First-principles data

Compound	Symmetry	Functional	Remark	ΔH_f [eV per atom]
ordered Ba5Mg0.5Cd0.5	I4/mmm	MACE-MPA-0 (machine-learned potential)	-	-0.06
BaYTe2	P4/mmm	hybrid DFT (HSE06)	doubtful: it includes the strain energy of another functional's geometry	-1.60
MgZn3S2Te2	R3m	PET-OMat-S (machine-learned potential)	-	-0.65
CdZr3N	Pmmm	GAM	-	-0.49
Al5N3As2	R3m	DFT (r2SCAN)	doubtful: this method may have relaxed the cell to another structure than the given one	-0.81
HgGeS	P3m1	DFT (PBEsol)	-	-0.11
Ag3AuCu2Sn2	Amm2	hybrid DFT (HSE06)	-	-0.01
CaCu2	Imma	optB88-vdW	doubtful: it includes the strain energy of another functional's geometry	-0.22